Computed values

[r2SCAN+rVV10] In6SbAs5 (Cm) (remark: doubtful: it includes the strain energy of another functional's geometry): enthalpy of formation = -0.18 eV/atom